r²SCAN gives GaRhO₃ [No. 161] a density of 7.22 g/cm³ and a cohesive energy of 4.83 eV/atom.
isotropic Eliashberg theory in r2SCAN gives Ba₂SrCa [No. 225] a superconducting temperature by isotropic Eliashberg theory in r2SCAN of 0.0 K.
PBEsol, at 300 K with vibrations predicts that NaMgHgBi [No. 216] has a volume at 300 K with vibrations by PBEsol of 24.99 Å³ per atom.
r2SCAN+D4 predicts that LiZrCl₃ [No. 174] has a volume of 21 Å³ per atom.